Computed values

Crystal & Symmetry & Theory & Remark & Mean electron mass [m_e] \\
\hline
trigonal ordered In₀.₂₅Ga₀.₇₅Se & P3m1 & r2SCAN+D3(BJ) & - & 0.14 \\
orthorhombic ordered Zr₀.₅Ti₀.₅O₂ & Pmmn & DFT (PBE) & - & 0.93 \\
monoclinic TaGaBa₄O₈ & C2/m & DFT (r2SCAN) & doubtful & 1.42 \\
rhombohedral ordered YGa₀.₅In₀.₅N₂ & R3m & LAK & - & 0.40 \\